Simulation summary

DFT-r2SCAN gives Pd3Bi2P (Cmcm) a states at the Fermi level of 0.54 per eV per atom.
DFT-r2SCAN predicts that V2W3Al (C2/m) has a nearest neighbours (V–V) of 2.60 Å, a nearest neighbours (V–W) of 2.61 Å and a nearest neighbours (W–Al) of 2.67 Å.
DFT-r2SCAN predicts that Al2O3 (Pnnm) has a nearest neighbours (Al–O) of 1.67 Å.
r²SCAN+rVV10 predicts that Rb3Pb2Br5Cl2 (I4/mmm) has a formation energy of -1.6 eV/atom.
DFT-r2SCAN gives YWN3 (Ama2) a hole mass (along a) of 0.39 m_e, a hole mass (along b) of 6.6 m_e and a hole mass (along c) of 9.1 m_e.
DFT-r2SCAN gives V2Mn3CoGa2 (R3m) a volume of 13 Å³/atom.
DFT-r2SCAN gives Ru2MoGe (P4/mmm) a field gradient Vzz (Ru) of 1.63 ×10²¹ V/m², a field gradient's asymmetry (Ru) of 0.00, a quadrupole coupling size (Ru) of 18.1 MHz, a highest NQR line (Ru) of 5.42 MHz, a field gradient Vzz (Mo) of 5.58 ×10²¹ V/m² and a field gradient's asymmetry (Mo) of 0.00.
r²SCAN+U predicts that NaMnVCl6 (P-31c) has an electron density of states mass of 2.4 m_e, an effective density of conduction states at 300 K of 9.6e+19 per cm³, a distance to the next conduction band of its spin of 0.00 eV, a distance to the conduction bottom of the other spin of 1.32 eV, a hole mass of 5.4 m_e and a hole density of states mass of 4.1 m_e.
DFT-r2SCAN gives NaLi5Cl6 (C2/m) an electron effective mass of 0.47 m_e.
DFT-r2SCAN predicts that ZrRh7 (Fm-3m) has an interband ε2 (0.5 eV) of 160, an interband ε2 (0.75 eV) of 100, an interband ε2 (1 eV) of 70, an interband ε2 (1.25 eV) of 47, an interband ε2 (1.5 eV) of 41 and an interband ε2 (2 eV) of 22.
DFT-r2SCAN predicts that Ti3Nb (I4/mmm) has an interband ε2 (3 eV) of 18 and an interband ε2 (5 eV) of 8.3.
DFT-r2SCAN gives ScTiAs (P4/nmm) a resistivity times mean free path along worst axis of 38.1 ×10⁻¹⁶ Ω m².